Simulation summary

At the PBEsol on rescaled r²SCAN geometries level, a substrate-free layer, 4.91 nm thick, parallel to the (111) plane of cobalt disilicide (CoSi2) (space group Fm-3m, no. 225) (48-atomic-layer slab, Si-terminated on both sides, unrelaxed spacing of 0.77 Å to the subsurface Co layer) shows a density of states at the Fermi level of 0.395 states/(eV atom). According to r²SCAN+rVV10 + harmonic transition-state theory on rescaled rev-vdW-DF2 geometries and vibrations, N in-diffusion at Si-terminated ZrSi2(021) (axes c < a < b, 1.6 N atoms/nm², from its most stable site on the surface to that up to 2.58 Å deep) (remark: not checked against measurements) has a lg(k/s⁻¹) at 200 °C of -4.1, a lg(k/s⁻¹) at 300 °C of -1.1 and a lg(k/s⁻¹) at 400 °C of 1.0.